Relaxed structures from a DFT study of interstitial Li at the Ga core of the perfect 60° dislocation in GaAs (F-43m)

They can include metastable forms and reference structures, such as a clean host or a free molecule. Learned potentials proposed many of the starting structures, and made any amorphous part.

The defect in the dipole's cell (As288Ga288Li, net moment 1 μB), relaxed in r2SCAN:
577
Lattice="18.9511 -19.7375 -0.8986 22.6495 19.7375 0.508 0 0 16.0337" pbc="T T T"
As 24.795 -0.443 -0.222
As 23.013 -3.709 0.014
Ga 18.333 -2.881 0
Ga 25.321 -2.877 0.015
Ga 23.179 -6.172 0.141
As 16.098 -3.756 0.086
As 20.648 -16.857 0.209
Ga 23.027 -16.023 0.206
As 23.19 -13.556 0.235
As 25.606 -10.273 0.23
Ga 20.926 -9.452 0.222
As 20.872 -6.992 0.163
As 27.954 -6.917 0.204
Ga 16.265 -6.196 0.223
As 30.321 -3.431 0.174
Ga 16.113 -16.036 0.261
As 16.27 -13.582 0.324
Ga 25.553 -12.764 0.251
Ga 18.576 -12.741 0.264
As 18.621 -10.285 0.266
Ga 27.951 -9.437 0.27
Ga 30.293 -5.988 0.266
Ga 14.067 -9.483 0.385
As 14.01 -7.061 0.39
Ga 11.645 -3.019 0.417
As 11.138 -0.644 0.386
As 11.783 -10.294 0.511
Ga 32.842 -2.715 0.48
Ga 9.474 -6.369 0.622
As 33.347 -0.262 0.629
As 7.161 -7.047 0.728
As 9.47 -3.986 0.745
As 40.441 -0.439 0.661
Ga 35.831 0.459 0.664
As 36.442 2.87 0.827
Ga 5.17 -2.856 0.877
Ga 1.208 0.444 1.046
Ga 32.155 3.949 0.983
Ga 34.443 7.037 0.956
As 5.712 -0.44 1.072
Ga 8.137 0.33 1.067
As 8.823 2.744 1.138
As 32.131 6.341 1.056
As 29.918 3.094 1.202
Ga 29.813 10.283 1.17
Ga 11.356 3.451 1.266
As 11.314 6.004 1.25
Ga 13.649 6.925 1.327
Ga 27.549 7.096 1.266
As 13.655 9.448 1.274
As 27.517 9.511 1.273
Ga 16 10.272 1.347
As 16.063 12.76 1.348
Ga 25.33 13.59 1.347
Ga 25.424 3.754 1.436
As 18.402 6.153 1.411
As 25.305 6.198 1.367
Ga 20.708 6.984 1.411
As 20.667 9.445 1.379
Ga 22.971 10.283 1.357
As 23.026 12.739 1.382
Ga 18.423 13.557 1.394
As 25.503 16.041 1.421
As 14.443 -0.545 1.546
As 16.25 2.835 1.466
As 23.196 2.864 1.518
Ga 18.552 3.687 1.498
As 18.622 16.02 1.451
Ga 20.997 16.863 1.462
Ga 16.671 0.386 1.672
Ga 23.607 0.427 1.745
As 21.355 -0.442 1.755
As 28.306 -0.333 1.772
As 19.517 -3.717 2.026
Ga 21.793 -2.882 1.989
As 26.609 -3.646 2.066
Ga 14.931 -2.93 2.073
Ga 28.96 -2.768 2.123
Ga 19.533 -16.021 2.217
Ga 22.038 -12.732 2.239
As 22.093 -10.266 2.228
Ga 24.423 -9.45 2.224
As 17.419 -7.013 2.228
As 24.39 -6.972 2.162
Ga 19.697 -6.171 2.159
Ga 26.718 -6.131 2.186
As 17.193 -16.881 2.252
As 19.707 -13.562 2.26
Ga 15.182 -12.726 2.345
As 29.117 -10.315 2.293
Ga 17.483 -9.459 2.276
As 31.473 -6.881 2.301
As 15.198 -10.293 2.375
Ga 12.869 -6.267 2.412
Ga 33.851 -6.113 2.44
As 12.749 -3.854 2.4
Ga 30.247 0.949 2.403
Ga 10.638 -9.524 2.539
As 34.01 -3.624 2.477
As 10.612 -7.126 2.598
Ga 36.446 -2.857 2.554
As 36.944 -0.422 2.643
Ga 39.34 0.425 2.653
Ga 6.073 -6.208 2.758
Ga 8.46 -3.095 2.792
Ga 32.634 0.748 2.803
As 6.158 -3.777 2.856
Ga 35.475 3.796 2.862
As 35.54 6.216 2.944
As 2.278 -0.413 3.043
As 33.18 3.106 2.983
As 9.049 -0.728 3.094
Ga 4.655 0.438 3.075
As 5.207 2.866 3.106
Ga 7.654 3.622 3.137
Ga 31.001 7.107 3.089
As 30.964 9.51 3.147
Ga 28.744 3.914 3.215
As 7.76 6.114 3.161
As 28.717 6.317 3.242
Ga 10.138 6.892 3.233
As 12.665 2.705 3.309
Ga 12.485 10.324 3.256
Ga 26.392 10.306 3.298
As 26.424 12.742 3.336
Ga 13.143 0.234 3.427
As 26.585 2.916 3.439
Ga 14.985 3.637 3.425
As 14.875 6.124 3.355
As 21.879 6.161 3.422
Ga 17.202 6.967 3.4
Ga 24.157 7.011 3.377
As 17.177 9.444 3.36
As 24.11 9.459 3.356
Ga 19.505 10.264 3.382
As 19.57 12.729 3.395
Ga 21.899 13.565 3.394
Ga 24.433 16.893 3.438
As 19.762 2.858 3.53
Ga 22.035 3.705 3.511
As 22.098 16.023 3.456
As 17.897 -0.445 3.724
Ga 20.157 0.411 3.722
Ga 27.033 0.501 3.736
As 24.818 -0.436 3.784
As 23.015 -3.708 4.023
Ga 18.334 -2.88 4.008
Ga 25.321 -2.873 4.027
As 16.099 -3.755 4.095
As 20.644 -16.857 4.213
Ga 23.025 -16.023 4.212
As 23.189 -13.556 4.243
As 25.606 -10.272 4.239
Ga 20.927 -9.451 4.231
As 20.873 -6.991 4.172
As 27.958 -6.917 4.215
Ga 16.266 -6.195 4.232
Ga 23.18 -6.171 4.15
As 30.343 -3.431 4.198
Ga 16.125 -16.033 4.275
As 16.276 -13.58 4.335
Ga 25.553 -12.764 4.259
Ga 18.58 -12.739 4.273
As 18.623 -10.284 4.275
Ga 27.953 -9.437 4.278
Ga 30.301 -5.99 4.278
Ga 14.067 -9.481 4.395
As 14.01 -7.059 4.399
Ga 11.643 -3.021 4.425
As 11.137 -0.646 4.393
As 11.783 -10.29 4.521
Ga 32.891 -2.747 4.488
Ga 9.473 -6.373 4.63
As 7.16 -7.055 4.735
As 40.423 -0.432 4.65
As 33.565 -0.336 4.73
Ga 35.955 0.441 4.691
As 9.469 -3.99 4.753
As 36.465 2.87 4.848
Ga 5.171 -2.855 4.884
Ga 1.198 0.445 5.045
Ga 32.131 3.968 5.028
Ga 34.442 7.042 4.972
As 5.714 -0.439 5.08
Ga 8.138 0.331 5.075
As 8.823 2.745 5.146
As 32.128 6.357 5.076
As 29.894 3.11 5.197
Ga 29.814 10.273 5.176
Ga 11.356 3.452 5.274
As 11.313 6.004 5.259
Ga 13.648 6.926 5.335
Ga 27.57 7.054 5.281
As 13.654 9.448 5.282
As 27.525 9.48 5.281
As 18.401 6.152 5.418
As 25.313 6.187 5.375
Ga 20.705 6.984 5.418
As 20.665 9.444 5.386
Ga 15.999 10.274 5.352
Ga 22.969 10.283 5.365
As 23.026 12.739 5.389
As 16.061 12.763 5.35
Ga 18.421 13.56 5.398
Ga 25.328 13.595 5.35
As 25.503 16.045 5.426
As 16.248 2.835 5.474
As 23.215 2.86 5.528
Ga 18.549 3.687 5.506
Ga 25.451 3.743 5.45
As 18.62 16.025 5.452
Ga 20.995 16.867 5.466
As 14.442 -0.545 5.553
Ga 16.669 0.386 5.678
As 21.37 -0.438 5.765
As 28.273 -0.36 5.79
Ga 23.63 0.422 5.757
As 19.519 -3.715 6.034
Ga 21.794 -2.88 5.998
Ga 30.291 0.875 6.041
As 26.604 -3.656 6.075
Ga 14.93 -2.93 6.081
Ga 28.95 -2.772 6.13
Ga 19.541 -16.019 6.229
Ga 22.041 -12.732 6.248
As 22.093 -10.267 6.237
Ga 24.423 -9.452 6.233
As 17.42 -7.013 6.236
As 24.388 -6.976 6.17
Ga 19.697 -6.17 6.168
Ga 26.715 -6.136 6.195
As 17.206 -16.879 6.265
As 19.711 -13.561 6.27
As 29.116 -10.316 6.302
Ga 17.482 -9.459 6.284
As 31.474 -6.886 6.315
Ga 15.18 -12.729 6.354
As 15.198 -10.295 6.384
Ga 12.868 -6.267 6.421
As 12.748 -3.854 6.408
Ga 33.854 -6.129 6.453
As 34.022 -3.647 6.5
Ga 10.637 -9.524 6.55
As 10.611 -7.126 6.608
Ga 36.46 -2.867 6.569
As 37.008 -0.44 6.679
Ga 39.38 0.423 6.677
Ga 32.594 0.725 6.747
Ga 6.072 -6.206 6.762
Ga 8.46 -3.094 6.8
As 6.158 -3.775 6.862
Ga 35.456 3.789 6.871
As 2.275 -0.412 7.043
As 33.165 3.082 6.999
As 35.538 6.21 6.954
As 9.049 -0.727 7.102
Ga 4.652 0.439 7.079
As 5.206 2.866 7.112
Ga 7.653 3.622 7.144
Ga 30.994 7.109 7.11
As 7.759 6.114 7.169
Ga 10.138 6.892 7.242
As 30.962 9.511 7.16
As 12.665 2.706 7.317
Ga 28.789 3.85 7.286
As 28.728 6.274 7.269
Ga 12.485 10.321 7.266
Ga 26.388 10.314 7.288
As 26.422 12.748 7.336
Ga 13.144 0.235 7.435
Ga 14.984 3.638 7.434
As 14.875 6.125 7.364
As 21.878 6.161 7.426
Ga 17.202 6.968 7.407
Ga 24.156 7.008 7.38
As 17.176 9.445 7.367
As 24.109 9.458 7.36
Ga 19.505 10.265 7.388
As 19.569 12.731 7.4
Ga 21.898 13.567 7.4
Ga 24.433 16.893 7.445
As 19.762 2.859 7.534
As 26.601 2.905 7.46
Ga 22.036 3.705 7.512
As 22.098 16.025 7.46
As 17.894 -0.446 7.728
Ga 20.152 0.411 7.722
As 24.842 -0.43 7.804
Ga 27.074 0.494 7.771
As 23.015 -3.707 8.031
Ga 18.333 -2.88 8.015
Ga 25.321 -2.869 8.038
As 16.098 -3.755 8.103
As 20.652 -16.856 8.224
Ga 23.029 -16.023 8.222
As 25.606 -10.273 8.248
Ga 20.927 -9.451 8.239
As 20.873 -6.991 8.18
As 27.956 -6.918 8.224
Ga 16.265 -6.195 8.24
Ga 23.179 -6.171 8.159
As 30.334 -3.435 8.207
Ga 16.126 -16.034 8.283
As 16.277 -13.58 8.343
As 23.191 -13.556 8.252
Ga 25.554 -12.764 8.268
Ga 18.581 -12.739 8.282
As 18.623 -10.284 8.283
Ga 27.952 -9.437 8.288
Ga 30.298 -5.989 8.288
Ga 14.066 -9.483 8.403
As 14.009 -7.061 8.407
Ga 11.644 -3.018 8.433
As 11.137 -0.644 8.402
As 11.782 -10.295 8.53
Ga 32.878 -2.758 8.493
Ga 9.473 -6.368 8.638
As 7.16 -7.046 8.742
As 40.456 -0.44 8.667
As 33.545 -0.345 8.682
Ga 35.954 0.444 8.688
As 9.47 -3.986 8.761
Ga 5.168 -2.855 8.892
As 36.462 2.871 8.853
Ga 32.115 3.947 9.045
Ga 34.437 7.035 8.982
As 5.707 -0.438 9.088
Ga 8.133 0.331 9.083
Ga 1.217 0.445 9.058
As 32.125 6.341 9.088
As 8.821 2.744 9.155
Ga 29.81 10.285 9.182
As 29.916 3.027 9.292
Ga 11.355 3.451 9.282
As 11.313 6.004 9.267
Ga 13.648 6.925 9.345
Ga 27.55 7.093 9.259
As 13.654 9.447 9.292
As 27.515 9.509 9.274
As 18.402 6.154 9.426
As 25.309 6.187 9.377
Ga 20.707 6.985 9.425
As 20.666 9.447 9.394
Ga 16 10.268 9.363
Ga 22.97 10.285 9.37
As 23.024 12.742 9.396
As 16.065 12.754 9.363
Ga 18.425 13.553 9.409
Ga 25.329 13.592 9.358
As 25.501 16.044 9.435
As 16.25 2.836 9.481
As 23.207 2.863 9.531
Ga 18.551 3.688 9.512
Ga 25.446 3.739 9.455
As 18.631 16.015 9.464
Ga 21.005 16.863 9.476
As 14.444 -0.543 9.561
Ga 16.672 0.387 9.685
Ga 23.606 0.422 9.747
As 21.353 -0.441 9.764
As 28.302 -0.351 9.831
As 19.516 -3.717 10.042
Ga 21.79 -2.882 10.003
As 26.602 -3.656 10.084
Ga 14.932 -2.928 10.089
Ga 28.945 -2.76 10.142
Ga 19.542 -16.02 10.236
As 22.092 -10.267 10.245
Ga 24.422 -9.452 10.241
As 17.419 -7.013 10.244
As 24.386 -6.977 10.179
Ga 19.696 -6.171 10.176
Ga 26.712 -6.134 10.204
As 17.208 -16.88 10.271
As 19.711 -13.562 10.278
Ga 22.041 -12.732 10.257
As 29.117 -10.315 10.311
Ga 17.482 -9.459 10.292
As 31.473 -6.882 10.324
Ga 15.182 -12.728 10.362
As 15.199 -10.295 10.392
Ga 12.87 -6.263 10.429
As 12.749 -3.851 10.416
Ga 30.284 0.85 10.44
Ga 33.855 -6.13 10.46
As 34.028 -3.651 10.498
Ga 10.638 -9.517 10.556
As 10.613 -7.12 10.615
Ga 36.465 -2.867 10.572
As 37.023 -0.442 10.669
Ga 39.387 0.422 10.675
Ga 32.719 0.702 10.744
Ga 6.072 -6.205 10.772
Ga 8.46 -3.094 10.808
As 6.157 -3.774 10.871
Ga 35.466 3.788 10.885
As 33.174 3.086 11.013
As 35.541 6.211 10.962
As 9.048 -0.727 11.11
As 2.274 -0.412 11.063
Ga 4.652 0.438 11.093
As 5.206 2.865 11.123
Ga 30.984 7.126 11.105
Ga 7.654 3.621 11.154
Ga 28.756 3.97 11.226
As 7.759 6.114 11.178
As 30.964 9.526 11.163
As 12.666 2.706 11.325
As 28.693 6.363 11.253
Ga 10.138 6.892 11.251
Ga 12.485 10.324 11.276
Ga 26.39 10.31 11.301
As 26.423 12.745 11.346
Ga 13.145 0.235 11.443
Ga 14.985 3.638 11.442
As 14.876 6.124 11.372
As 21.879 6.162 11.434
Ga 17.203 6.968 11.417
Ga 24.158 7.012 11.382
As 17.177 9.445 11.379
As 24.109 9.461 11.368
Ga 19.506 10.265 11.399
As 19.569 12.731 11.414
Ga 21.899 13.567 11.411
As 19.761 2.86 11.542
As 26.608 2.914 11.455
Ga 22.034 3.706 11.517
As 22.097 16.025 11.476
Ga 24.432 16.893 11.456
As 17.895 -0.445 11.738
Ga 20.153 0.412 11.73
Ga 26.998 0.474 11.74
As 24.78 -0.436 11.798
As 23.009 -3.711 12.038
Ga 18.334 -2.879 12.024
Ga 25.311 -2.868 12.039
As 16.099 -3.753 12.111
As 20.646 -16.858 12.234
Ga 23.027 -16.024 12.231
Ga 20.926 -9.452 12.247
As 20.871 -6.993 12.188
As 27.959 -6.913 12.231
Ga 16.267 -6.193 12.249
Ga 23.176 -6.173 12.166
As 30.346 -3.415 12.21
Ga 16.131 -16.033 12.291
As 23.19 -13.557 12.261
Ga 25.554 -12.763 12.277
Ga 18.581 -12.739 12.29
As 18.622 -10.285 12.291
As 25.607 -10.272 12.256
Ga 27.953 -9.434 12.296
Ga 30.3 -5.975 12.298
As 16.278 -13.58 12.35
Ga 14.069 -9.478 12.411
As 14.012 -7.056 12.416
Ga 11.644 -3.018 12.441
As 11.137 -0.643 12.409
As 11.785 -10.283 12.537
Ga 32.91 -2.745 12.494
Ga 9.473 -6.368 12.647
As 33.644 -0.357 12.701
As 40.426 -0.433 12.69
Ga 36.003 0.431 12.693
As 7.16 -7.047 12.752
As 9.47 -3.986 12.77
Ga 5.17 -2.855 12.901
As 36.477 2.864 12.859
Ga 32.113 3.993 13.043
Ga 34.443 7.05 12.984
As 5.712 -0.439 13.098
Ga 8.137 0.331 13.092
Ga 1.199 0.443 13.074
Ga 30.356 0.829 13.12
As 32.127 6.378 13.084
As 8.823 2.745 13.164
As 29.85 3.212 13.233
Ga 29.812 10.284 13.192
Ga 11.357 3.452 13.291
As 11.314 6.004 13.276
Ga 27.55 7.093 13.286
As 13.655 9.448 13.3
As 27.516 9.51 13.297
Ga 25.44 3.752 13.431
As 18.402 6.153 13.435
As 25.306 6.196 13.387
Ga 13.649 6.925 13.353
Ga 20.707 6.984 13.432
As 20.667 9.445 13.403
Ga 16 10.274 13.374
Ga 22.971 10.283 13.38
As 23.026 12.74 13.406
As 16.061 12.762 13.377
Ga 18.421 13.559 13.42
Ga 25.33 13.592 13.367
As 25.503 16.043 13.444
As 16.249 2.835 13.49
As 23.206 2.867 13.54
Ga 18.55 3.687 13.521
As 18.619 16.024 13.481
Ga 20.994 16.867 13.49
As 14.443 -0.544 13.57
Ga 16.671 0.387 13.695
As 21.348 -0.442 13.782
As 28.276 -0.313 13.791
Ga 23.597 0.427 13.758
Ga 21.791 -2.883 14.012
As 19.516 -3.718 14.051
As 26.602 -3.647 14.085
Ga 14.931 -2.929 14.098
Ga 28.936 -2.73 14.126
Ga 19.539 -16.02 14.247
Ga 24.423 -9.45 14.249
As 24.388 -6.974 14.186
Ga 19.696 -6.173 14.185
Ga 26.714 -6.129 14.209
As 17.203 -16.881 14.284
As 19.71 -13.562 14.287
Ga 22.04 -12.732 14.266
As 22.092 -10.267 14.254
As 29.117 -10.315 14.319
Ga 17.48 -9.462 14.301
As 17.418 -7.016 14.253
As 31.474 -6.882 14.33
Ga 15.173 -12.736 14.367
As 15.195 -10.3 14.399
Ga 12.87 -6.264 14.438
As 12.749 -3.851 14.425
Ga 33.851 -6.117 14.477
As 34.007 -3.632 14.531
Ga 10.639 -9.519 14.565
As 10.613 -7.121 14.624
Ga 36.445 -2.861 14.592
Ga 32.428 0.701 14.565
As 36.974 -0.433 14.725
Ga 39.357 0.423 14.712
Ga 6.073 -6.206 14.782
Ga 8.461 -3.094 14.817
As 6.158 -3.775 14.881
Ga 35.435 3.772 14.87
As 33.146 3.032 14.975
As 35.53 6.199 14.962
As 9.05 -0.727 15.119
As 2.276 -0.415 15.07
Ga 4.653 0.438 15.1
As 5.206 2.865 15.132
Ga 30.995 7.122 15.119
Ga 7.654 3.622 15.162
As 7.759 6.114 15.187
As 30.963 9.522 15.176
As 12.666 2.706 15.334
Ga 28.737 3.942 15.266
As 28.708 6.342 15.284
Ga 10.138 6.892 15.259
Ga 12.485 10.323 15.282
Ga 26.388 10.317 15.315
As 14.876 6.124 15.381
As 21.877 6.163 15.445
Ga 17.204 6.967 15.426
Ga 24.154 7.011 15.395
As 17.178 9.444 15.387
As 24.109 9.46 15.379
Ga 19.507 10.264 15.407
As 19.571 12.73 15.421
As 26.422 12.749 15.358
Ga 21.9 13.565 15.419
Ga 13.145 0.235 15.453
As 26.573 2.942 15.468
Ga 14.986 3.637 15.451
Ga 22.031 3.708 15.526
As 22.098 16.023 15.482
Ga 24.434 16.89 15.465
As 19.76 2.859 15.552
As 17.891 -0.447 15.749
Ga 20.148 0.412 15.744
Ga 26.981 0.521 15.724
Li 29.768 0.958 15.659
